{"formula": "lithium tetraselenophosphate (Li₃PSe₄)", "sg": "I-42m", "case": "(100) slab, d_slab = 8.9 Å", "xc": "DFT (PBE)", "surface energy [J/m²]": 0.36}
{"formula": "Ti₂CO₂", "sg": "I-4m2", "case": "2D slab, 1-layer-thick film", "xc": "GLLB-SC", "hole mass (harmonic mean over directions) [m_e]": 2.621}
{"formula": "Al₂Ga₃As₄P", "sg": "Cm", "xc": "r2SCAN meta-GGA", "remark": "doubtful: it includes the strain energy of another functional's geometry", "energy of mixing from Ga3Al2P5 and Ga3Al2As5 in the Cm structure [meV/atom]": 5.375}
{"formula": "ZnCdMn4S8", "sg": "F-43m", "xc": "DFT (PBE)", "calculated band gap [eV]": 0.00}
{"formula": "La5YO9", "sg": "Cm", "case": "P substituting for O (site 1 of 9), 1 in 18", "xc": "DFT (PBEsol)", "net spin moment of the cell [μB]": 1, "largest spin moment on one atom [μB]": 0.426}
{"formula": "ordered Hf₀.₇₅Zr₀.₂₅O₂", "sg": "P-4m2", "case": "Ta_Hf (site 2 of 2), 1 in every 12 substituted", "xc": "MACE-MPA-0+D3(BJ) (machine-learned potential)", "substitution energy [eV]": 1.74}
{"formula": "3R-tungsten disulfide", "sg": "R3m", "case": "2D slab, 1-layer-thick film", "xc": "PBE+D3(BJ)", "hole mass (harmonic mean over directions) [m_e]": 0.419}
{"formula": "molybdenum phosphide (MoP)", "sg": "P-6m2", "xc": "DFT-LDA", "density of states within about 0.4 eV of the Fermi level [states/eV per atom]": 0.375}
{"formula": "PtPdTe₂", "sg": "R3m", "case": "(11-20) slab, d_slab = 6.0 Å", "xc": "DFT (PBE)", "mean distance to the nearest neighbour [Å]": 2.617, "distance between the film's outermost nuclei [Å]": 4.295, "shortest distance between two atoms [Å]": 2.608}
{"formula": "HfTiV2O8", "sg": "C222", "xc": "MACE-MPA-0 (machine-learned potential)", "highest zone-centre vibration of the computed cell [cm⁻¹]": 761.7}
{"formula": "hafnon (hafnium silicate)", "case": "neutral V_Si, relative to the pure elements, supercell of 36 atoms", "xc": "r2SCAN meta-GGA", "defect formation energy [eV]": 15.96}
{"formula": "Al3AsSb2", "sg": "P3m1", "xc": "WC", "calculated gap between filled and empty levels [eV]": 0.171}
{"formula": "NbReSi4", "sg": "C2/m", "xc": "PET-OMat-S (machine-learned potential)", "lowest optical phonon at the zone centre (negative if imaginary) [cm⁻¹]": 154.6}
{"formula": "boron nitride (BN)", "case": "film with its surfaces parallel to the (10-10) planes, ~9 Å thick, outermost B replaced by In", "xc": "PBE0@PBE", "remark": "doubtful: the step to a band edge, which was taken from another method's bands, may not hold here", "calculated band gap [eV]": 0.85}
{"formula": "molybdenum diphosphide (MoP₂)", "sg": "Cmc2₁", "case": "(010) slab, d_slab = 11.1 Å", "xc": "DFT (PBE)", "remark": "doubtful: it includes the strain energy of another functional's geometry", "surface energy [J/m²]": 1.31}
{"formula": "Nb2WVO8", "sg": "Cmm2", "case": "(010) surface, 3.4 Å film", "xc": "DFT (PBEsol)", "remark": "not the ground state", "density of states at the Fermi level [states/eV per atom]": 0.404, "spin polarisation near the Fermi level [%]": 47.22, "largest spin moment on one atom [μB]": 1.769}
{"formula": "In2BSb3", "sg": "Imm2", "case": "(100) surface, 6.3 Å film", "xc": "DFT (PBEsol)", "calculated band gap [eV]": 0.00}
{"formula": "ordered In₀.₅Al₀.₅N", "sg": "Pna2₁", "case": "(100) slab, d_slab = 8.6 Å", "measured": "In0.5Al0.5N (alloy, wurtzite, P63mc): optical gap 2.56 eV (film, sputtered on sapphire, degenerate n-type 10^20-10^21 cm-3, Burstein-Moss shifted)", "xc": "DFT (PBEsol)", "calculated smallest direct gap [eV]": 1.203}
{"formula": "HfSSe", "case": "neutral V_Hf (next to 1 S and 5 Se) in a sheet, relative to the pure elements, supercell of 27 atoms", "xc": "r2SCAN meta-GGA", "remark": "doubtful: it includes the strain energy of another functional's geometry", "defect formation energy [eV]": 6.81}
{"formula": "rock-salt TiN", "sg": "Fm-3m", "case": "(110) surface, 9.0 Å film", "xc": "PW91", "remark": "doubtful: it includes the strain energy of another functional's geometry", "surface energy [J/m²]": 2.60}
{"formula": "lead(II) oxide (PbO)", "sg": "P4/nmm", "case": "2D slab, 1-layer-thick film", "xc": "r2SCAN+rVV10", "electron affinity [eV]": 1.73}
{"formula": "ordered CdS₀.₅Se₀.₅", "sg": "P3m1", "case": "(11-20) slab, d_slab = 6.3 Å", "xc": "DFT (PBEsol)", "surface energy [J/m²]": 0.37}
{"formula": "indium monosulfide (InS)", "sg": "P6₃/mmc", "case": "2D slab, 3-layer stack", "xc": "rev-vdW-DF2", "hole mass (harmonic mean over directions) [m_e]": 3.441}
{"formula": "Ga₂Al₆P₇Sb", "sg": "Cm", "xc": "GFN1-xTB (tight binding)", "energy of mixing from Ga8P7Sb and Al8P7Sb in the Cm structure [meV/atom]": -32.24}